DFT results

Sc3As2Se (P-3m1); PET-MAD-S 1.6 (machine-learned potential); volume: 21 Å³ per atom
MgAg₂SiTeSe₃ (Cm, #8); PBEsol; formation energy: -0.4 eV per atom
Na2NiO3 (C2/m), on the lattice of Na2PdO3; GW (G0W0 from PBEsol); theoretical smallest direct gap: 1.540 eV
Ni₈Bi₂P (Immm, #71); HSE06; theoretical band gap: 0.0 eV
NbRu₂Al₃ (P4/mmm, #123), sheared by +1.12% between the [001] and [100] axes; MS-PBEl; density of states within about 0.2 eV of the Fermi level: 0.689 states/eV per atom; energy relative to the unstrained cell: 0.696 meV/atom; shear stress: 1.388 GPa
D88 Mn₅Ge₃, -1.2% (0001) biaxial strain; PBEsol; strain normal to the (0001) plane: 0.435 %
InB₂NSb₂ (P3m1, #156); PBEsol; elastic constant C33: 216.4 GPa; elastic constant C44: 44.72 GPa; Poisson's ratio (Hill average): 0.250; longitudinal speed of sound in a polycrystal: 5.298 km/s; transverse speed of sound in a polycrystal: 3.059 km/s; elastic Debye temperature: 390.3 K
W₂VSnTe₈ (P3m1, #156); rev-vdW-DF2; density: 8.106 g/cm³; mean distance to the nearest neighbour: 2.814 Å; lattice constant a: 3.617 Å; lattice constant c: 28.17 Å; mean distance from the Te site to its 3 nearest neighbours: 2.814 Å
Mg₄RhPdGe₂ (P6̄m2, #187); PET-OMat-S (machine-learned potential); shear modulus (Hill average): 47.20 GPa; Young's modulus (Hill average): 118.8 GPa; elastic constant C11: 173.2 GPa; elastic constant C12: 80.72 GPa; elastic constant C13: 36.00 GPa; elastic constant C33: 117.2 GPa
MoCoGe (Pnma, #62), at the lattice parameters of NbCoGe; OFR2; density of states within about 0.4 eV of the Fermi level: 0.886 states/eV per atom
C₂H₃N (P2₁/c, #14), at a pressure of 1.5 GPa; PET-OMAD-S+D3(BJ) (machine-learned potential); lowest optical phonon at the zone centre (negative if imaginary): 77.79 cm⁻¹
SrCuSBr (P4/nmm, #129); PBEsol; formation energy: -1.2 eV per atom
CrV₃ (P4/nmm, #129); MS1; theoretical band gap: 0.0 eV
ordered GaP₀.₅As₀.₃₇₅Sb₀.₁₂₅ (P3m1, #156), under uniaxial strain of +2% in the [112̄0] direction, other dimensions fixed; optPBE-vdW; energy relative to the unstrained cell: 3.189 meV/atom; uniaxial stress, positive in tension: 2.282 GPa
ordered Cd₀.₈Zn₀.₂S (I4̄m2, #119), biaxially strained by -2.4% in the (001) plane, cell otherwise fixed; HSE06 (remark: doubtful); extinction coefficient at 589 nm: 0.000
wurtzite-stannite Cu2HgGeS4 (Pmn21), +2.25% biaxial strain in the (010) plane; MACE-MPA-0 (machine-learned potential); energy relative to the unstrained cell: 6.567 meV/atom; mean in-plane stress, positive in tension: 2.263 GPa
Ac₂HfN₂Se₂ (I4/mmm, #139), at the lattice parameters of Ac₂HfN₂S₂; mBEEF; median energy of the optical transitions: 6.106 eV
YLuFe₂CGe₂ (Cm, #8); PBEsol; volume: 15 Å³ per atom
GeSb₂Te₄, two-dimensional structure, uniaxially strained by -1% along a shortest lattice vector; HSE06@PBE (remark: doubtful); electron affinity: 4.4 eV
YScIn₆ (P4/mmm, #123); r2SCAN; lattice constant a: 4.562 Å; lattice constant c: 9.120 Å; density: 7.198 g/cm³; mean distance to the nearest neighbour: 3.189 Å
Mg₃S₂Se (R3m, #160); PBEsol; elastic constant C13: 38.86 GPa; elastic constant C33: 80.52 GPa; elastic constant C44: 15.08 GPa; Poisson's ratio (Hill average): 0.360; longitudinal speed of sound in a polycrystal: 5.491 km/s; transverse speed of sound in a polycrystal: 2.569 km/s
VGe2 (Pnma); r2SCAN; bulk modulus: 138 GPa
NbMoSeTe₃ (P6̄m2, #187); TASK; density of states within about 0.4 eV of the Fermi level: 0.509 states/eV per atom
Gd3YCd12 (P-6m2); r2SCAN; density of states within about 0.4 eV of the Fermi level: 0.511 states/eV per atom; spin polarisation near the Fermi level: -6.70 %; largest spin moment on one atom: 7.291 μB